homogeneous gas reaction in which SiHCl₃ and Al(CH₃)₃ swap ligands to yield SiHCl₂CH₃ and Al(CH₃)₂Cl
functional: ωB97M-V//ωB97X-D3(BJ)
remark: not checked against measurements
Δ‡H at 298 K (singlet PES, referenced to separated reactants): 58.9 kJ/mol

wurtzite GaN with Mg on 16.7% of the cation sites and Si on 16.7% of the cation sites, stress-free, one quasi-random Ga32Mg8Si8N48 cell, single domain
functional: GGA-PBEsol
remark: not checked against measurements
C11: 322 GPa
C12: 123 GPa
C13: 94 GPa
C33: 339 GPa
C44: 88 GPa